First-principles data

When Nb2O9Pb3Zr (Pm, monoclinic) is calculated with DFT (PBE), the average nearest-neighbor distance at the 5-coordinate Nb site is 2.041 angstrom.